First-principles data

formula  symmetry  system  theory  remark  result  experiment
Cd2Sb2O7  No. 227  -  PET-OMat-S+D3(BJ) (machine-learned potential)  -  atomic volume 13 Å³/atom  -
fluorite CdF2  -  -3.6% isotropic strain within the (001) plane  GW (G₀W₀@PBE)  -  computed bandgap 5.7 eV  unstrained CdF2 (cubic fluorite, Fm-3m): band gap = 8.0 eV
NiAg  No. 187  -  r²SCAN  -  atomic volume 14 Å³/atom  -
La2Ag4CaCd  No. 123  -  MACE-MPA-0 (machine-learned potential)  without LO-TO splitting  highest phonon wavenumber at q = 0 (without LO–TO splitting) 156 cm^-1  -
MoRe3  I4/mmm  -  PBEsol  -  heat of formation 0.1 eV per atom  -
NbSn2S3Se3  No. 156  at 0.5 GPa  rev-vdW-DF2  -  a-axis lattice constant 3.642 Å; cell length c 17.77 Å; ρ 5.395 g/cm³; average nearest-neighbour interatomic distance 2.613 Å; average nearest-neighbor distance at the 6-coordinate Nb site 2.639 Å  -
K3Mo2OBr10  No. 139  -  PBE  -  highest spin magnetic moment among all atomic sites 1.474 Bohr magnetons  -
wurtzite AlP  P63mc  -  PBEsol  -  longitudinal wave velocity of the polycrystalline aggregate 7.867 km/s; transverse acoustic velocity vT in polycrystalline form 4.324 km/s; θD^el 524.6 K  AlP (F-43m): Debye temperature = 687 K (300 K)
CSi3  No. 160  -2.4% isotropic strain within the (0001) plane  PBE  -  out-of-plane strain normal to (0001) 1.802 %  -
Cs2In2Br3F3  No. 160  (0001)-plane biaxial strain: +3.6%, cell clamped out of plane  LDA  -  average nearest-neighbour interatomic distance 2.555 Å; shortest In–X distance (X in the first shell) 2.072 Å; distance from In to its farthest first-shell neighbor 2.721 Å  -
kalsilite (KAlSiO4)  No. 173  (0001)-plane biaxial strain: +2%, cell clamped out of plane  PBE  -  ΔE vs. the undeformed cell 4.270 meV atom⁻¹; mean in-plane stress σ∥ (positive = tensile) 2.128 GPa  -
LiAsO2  No. 166  -  SevenNet-l3i5+D3(BJ) (machine-learned potential)  -  bulk modulus B0 137 GPa  -
Ba2SrO3  No. 164  at 4 GPa  PW91  -  atomic volume 19 Å³/atom  -
ordered SnGe0.5Si1.5N4  No. 6  -  mBJ  -  average electron effective mass 0.40 m_0  -
rock-salt SnAs  No. 225  -  PET-OMat-S (machine-learned potential)  without LO-TO splitting  highest phonon wavenumber at q = 0 (without LO–TO splitting) 79 cm^-1  -
BaCl2  P-62m  -1.5% uniaxial strain along [11-20], other dimensions held  HSE06@PBE  -  computed bandgap 5.8 eV  -
TiSiO4  No. 164  -  r²SCAN  -  ρ 1.920 g/cm³; average nearest-neighbour interatomic distance 1.686 Å; a-axis lattice constant 5.423 Å; cell length c 9.501 Å; average nearest-neighbor distance at the 4-coordinate Ti site 1.783 Å  -
ordered LiIn0.5Ga0.5O2  No. 12  -  r2SCAN+D3(BJ)-ATM  -  average electron effective mass 0.38 m_0  -
ZnTiO3  No. 221  at 8 GPa  PBEsol  -  lowest Γ-point phonon frequency excluding acoustic modes (imaginary reported as negative) -360.2 cm^-1  -
YScInN3  No. 8  [001], [010] shear strain component = +3%  r²SCAN  -  average electron effective mass 0.39 m_0  -
Ba2PbTiO6  No. 99  -  HSE06  -  computed smallest valence-to-conduction band gap at the same k-point 2.519 eV  -
Hf2TiN3  No. 10  -  PW91  -  mean density of states in a window of roughly ±0.4 eV centred on EF 0.368 states/eV per atom  -
Ge3SSeTe  No. 156  -  PBEsol  -  atomic volume 22 Å³/atom  -
TiPtSiGe  No. 31  +1% axial strain in the [100] direction  PET-OMat-S (machine-learned potential)  -  ΔE vs. the undeformed cell 0.313 meV atom⁻¹; longitudinal stress in uniaxial tension (+) or compression (−) 0.626 GPa  -